Computed values

At the r2SCAN on r2SCAN+rVV10 geometries level, a slab model of the monoclinic ZrO2 (111) surface (P21/c, free-standing, 6 cation layers) (gadolinium doping in the second cation plane, 2 Gd in place of Zr plus 1 O vacancy per 49 Å², bare surfaces) (remark: the same calculation in r2SCAN+rVV10 missed its lab check) shows a segregation energy from the film's middle (negative if favorable) of -0.584 eV per Gd.